Calculated properties

Crystal & System & Theory & Remark & C_Q(¹⁷O) [MHz] & EFG asymmetry parameter η \\
\hline
InGaZnO4 (amorphous, quench rate = 270 K/ps) & O atom (of a hydroxyl; neighbours Ga at 1.88 Å (which has 4 O), In at 2.24 Å (6 O), Zn at 2.25 Å (5 O); H at 1.001 Å; 1.0 Å from the defect) at interstitial H (charge +1; as a hydroxyl; nearest metals Ga at 2.3 Å, Ga at 2.7 Å, Zn at 2.7 Å, In at 2.8 Å and Zn at 3.0 Å) & HSE06 on r²SCAN geometries & such values missed their lab check; a learned potential made the glass; the sign means little, as η is near 1 & 4.83 & 0.92 \\